DFT results

ScZn<sub>2</sub> (No. 194), magnesium replacing zinc (6-fold site), 1 of 24 replaced; optB88-vdW (remark: doubtful: it includes the strain energy of another functional's geometry); ΔE<sub>sub</sub>: 0.6 eV
SrZn<sub>2</sub>P<sub>2</sub> (No. 139), silver replacing zinc, 1 of 10 replaced; r²SCAN; ΔE<sub>sub</sub>: 1.0 eV